Computed values

When C incorporated on the As sublattice (CAs) in ordered In0.25Al0.75As (P-43m, #215) (ordered phase of the alloy) is calculated with HSE06 (remark: not checked against measurements), the highest stable charge is 0.00 e and the lowest stable charge is -1 e. When the reaction Si-O + CH3OH → Si-OCH3 + H-O of one molecule with one Si-O bond in carbon-bridged OSG (SiCOH) with bridging CH2:O = 1:3 (model Si32C16O48H32) (scissile bond 1.64 Å, one site picked for low product energy, Si reaction center bound to 3 O and 1 C, departing O bound to 2 Si at 135° from the scissile bond) is calculated with PBE0-D3(BJ) on r²SCAN+rVV10 geometries (remark: barely checked against measurements; the glass is a bond-switching model; probably about 0.2 eV too low, to judge by coupled cluster on molecules), the transition-state energy (relative to the free gas and the empty glass) is 1.24 eV and the activation barrier (from the molecule's lowest state beside the bond) is 1.67 eV.